DFT results

cubic cadmium(II) telluride, point defect $\mathrm{Ge_{Cd}}$, μ$_{tot}$(q = +2) = 0 μB, μ$_{tot}$(q = +1) = 1 μB by r²SCAN (remark: such values missed their lab check) → relaxation energy in charge state +2, from the equilibrium geometry of charge state +1 0.31 eV, Huang-Rhys parameter for charge state +2, from the relaxed geometry of charge state +1 23, accepting-mode phonon energy ħΩ for charge state +2, along the +2/+1 configuration coordinate 13 meV, relaxation energy in charge state +1, from the equilibrium geometry of charge state +2 0.34 eV, Huang-Rhys parameter for charge state +1, from the relaxed geometry of charge state +2 26, accepting-mode phonon energy ħΩ for charge state +1, along the +2/+1 configuration coordinate 13 meV
(111) face of bare gold, ordered monolayer of the sulfonic acid C8H18O3S (R-SO3H → RSO3* + ½ H2, R = octyl), areal density 4.58 nm⁻², 1-molecule supercell by r2SCAN+rVV10 on rev-vdW-DF2 geometries (remark: not checked against measurements; without the herringbone reconstruction) → reaction energy per molecule relative to the uncoated surface and gas-phase molecules (negative = favorable) -0.93 eV, WF of the uncoated surface 5.25 eV
hydroxylated wurtzite ZnO(0001), with 5.6 bridging OH per nm², surface Zn atom (bonded to 3 O, and to Cl of the adsorbate; 1.3 Å below the adsorbate-free surface's top heavy atom) beside reacted SiHCl3 (split into Cl2HSi (on O) and Cl (on Zn)), coverage 0.92 per nm² by r2SCAN ΔSCF on r2SCAN+rVV10 geometries (remark: its lab check passed, but had no case like this; the slab has an unscreened polarization field; other products may be lower) → Zn 2p3/2 XPS shift due to final-state effects, measured from the substrate's own peak 0.05 eV
In$_{2}$O$_{3}$ in the amorphous state, O atom (bonded to 4 In; 3.34 Å from the defect) at interstitial H (charge -1; as a hydroxyl; nearest metals In at 2.6 Å, In at 2.7 Å, In at 2.7 Å, In at 2.9 Å and In at 2.9 Å) by HSE06 on r2SCAN geometries (remark: such values missed their lab check; a learned potential made the glass; metals trap two of the electrons, and in HSE06 such forms are almost never as stable as charge +1; includes a lasting rearrangement of the glass) → C_Q (e²qQ/h) of ¹⁷O 2.22 MHz